First-principles data

Within r2SCAN with HSE06 band edges, vanadium-site Si in BiZn2VO6 (space group P-1, no. 2) (remark: further charges may be stable) is found to have a no. of unpaired e⁻ (charge 0) of 1 and a no. of unpaired e⁻ (charge -1) of 0.00.
Within r2SCAN+rVV10 with HSE06 band edges, Sb-site Ga in orthorhombic diantimony triselenide (space group Pnma, no. 62) (Wyckoff position 4c at (0.36, 0.25, 0.96), growth conditions giving the defect its lowest formation energy) (remark: further charges may be stable) is found to have a ΔHf (EF = E_VBM + Eg/2) of 0.73 eV.